Simulation summary

Within r2SCAN+D3, cubic BaSnO3 (space group Pm-3m) is found to have a lattice parameter along the a axis of 4.119 angstrom. In experiments on it, a = 4.117 Å (cubic).